## rubidium magnesium cadmium antimonide (RbMg3CdSb3) [No. 25]
r2SCAN+rVV10 results
electron effective mass m*: 0.31 m_0

## rubidium sodium vanadium sulfide (Rb2NaVS4) [No. 70]
HSE06 results
calculated smallest direct band-gap energy E_g,dir: 2.72 eV
calculated energy gap including spin-orbit interaction: 2.72 eV

## Ti3Mo2Zn [Cmmm]
r2SCAN results
interband ε_2 at 0.5 eV: 78
interband ε_2 at 0.75 eV: 58
interband ε_2 at 1 eV: 49
interband ε_2 at 1.25 eV: 36
interband ε_2 at 1.5 eV: 28
interband ε_2 at 2 eV: 26

## HfPd2Zn2 intermetallic [No. 15]
r2SCAN results
reflectance at 450 nm: 49 %
reflectance at 550 nm: 53 %
reflectance at 633 nm: 57 %
reflectance at 650 nm: 58 %

## SrCaInGa intermetallic [No. 216]
r2SCAN results
avg. Bader vol. (Sr): 20.5 Å3
avg. Bader vol. (Ca): 16.1 Å3
avg. Bader vol. (In): 41.8 Å3
avg. Bader vol. (Ga): 37.2 Å3

## Ni3Ga2Al intermetallic [No. 164]
r2SCAN results
optical absorption per unit volume of a small spherical particle in water between 400 and 700 nm: 21 μm²/μm³
optical absorption per unit volume of a small spherical particle in water between 700 and 1350 nm: 10 μm²/μm³

## NbW3Fe8 intermetallic [No. 156]
r2SCAN results
Nb atomic magnetic moment μ(Nb): -0.08 Bohr magnetons

## GeV4Se4S4 [No. 216]
r2SCAN results
interband ε_2 at 3 eV: 10
interband ε_2 at 5 eV: 8.3